compound, space group, case, theory, remark, result
TaVSiC3, P3m1, -, hybrid DFT (HSE06), -, N(E) within ~0.2 eV of EF 0.227 states/eV per atom; modulus of rigidity (Hill average) 93.98 GPa; VRH Young's modulus 247.3 GPa; C11 404.1 GPa; C12 149.5 GPa; C13 122.7 GPa
rhombohedral ordered MgSn0.5Ge0.5Se3, R3, -, DFT (LDA), -, N(E) within ~0.2 eV of EF 0.129 states/eV per atom
rhombohedral ordered BaGa0.5Al0.5, R3m, -, DFT (r2SCAN), doubtful, N(E) within ~0.2 eV of EF 0.462 states/eV per atom; Fermi-surface average of vF 2.584 10⁵ m/s
trigonal N3Ti5W, P3m1, on the lattice of WMo5N3, DFT (r2SCAN), -, N(E) within ~0.2 eV of EF 0.884 states/eV per atom
orthorhombic CaCuNi, Imma, -, hybrid DFT (HSE06), -, N(E) within ~0.2 eV of EF 0.248 states/eV per atom
cubic OSc6Sn2, Fm-3m, -, mBEEF, -, N(E) within ~0.2 eV of EF 1.264 states/eV per atom
gray As, R-3m, -, LDA (VWN), -, N(E) within ~0.2 eV of EF 0.089 states/eV per atom
hexagonal NW2, P6_3/mmc, +1.5% biaxial strain in the (10-10) plane, DFT (r2SCAN), -, N(E) within ~0.2 eV of EF 0.554 states/eV per atom; total energy per atom referenced to zero strain 10.55 meV atom⁻¹; mean in-plane stress σ∥ (positive = tensile) 8.874 GPa
Au2Cu2SnSb, R3m, -, rev-vdW-DF2, -, N(E) within ~0.2 eV of EF 0.378 states/eV per atom
trigonal C4PtSi4Sn, P3m1, "+1.5% biaxial strain in the (11-20) plane, other dimensions held", HSE12s+SOC, -, N(E) within ~0.2 eV of EF 0.135 states/eV per atom; total energy per atom referenced to zero strain 8.253 meV atom⁻¹; mean in-plane stress σ∥ (positive = tensile) 6.779 GPa
Mg2TiAl, P4/mmm, on the lattice of Mg2TiSn, hybrid DFT (HSE06), -, N(E) within ~0.2 eV of EF 0.449 states/eV per atom; Fermi-surface average of vF 4.675 10⁵ m/s
C16 Zr2Ni, I4/mcm, +1.5% uniaxial strain along [110], DFT (r2SCAN), -, N(E) within ~0.2 eV of EF 0.938 states/eV per atom; total energy per atom referenced to zero strain 0.333 meV atom⁻¹; stress along the uniaxial loading direction (positive for tension) 0.314 GPa
LuIr, P63/mmc, "+2.4% uniaxial strain along [0001], other dimensions held", HSE12s, -, N(E) within ~0.2 eV of EF 0.405 states/eV per atom; Fermi-surface average of vF 4.270 10⁵ m/s; total energy per atom referenced to zero strain 6.680 meV atom⁻¹; stress along the uniaxial loading direction (positive for tension) 4.196 GPa
tetragonal CrV4W, P4/mmm, -, LAK, -, N(E) within ~0.2 eV of EF 1.192 states/eV per atom
cubic AlRh2Zn, Fm-3m, +2% uniaxial strain along [001], DFT (PBEsol), -, N(E) within ~0.2 eV of EF 0.284 states/eV per atom; Fermi-surface average of vF 7.570 10⁵ m/s; total energy per atom referenced to zero strain 3.460 meV atom⁻¹; stress along the uniaxial loading direction (positive for tension) 4.135 GPa
cubic AgAlScY, F-43m, on the lattice of MgYScAl, DFT (r2SCAN), -, N(E) within ~0.2 eV of EF 0.651 states/eV per atom; Fermi-surface average of vF 3.343 10⁵ m/s; ħω_p (directional average) 3.108 eV; orientationally averaged ρλ figure of merit 20.23 10⁻¹⁶ Ω m²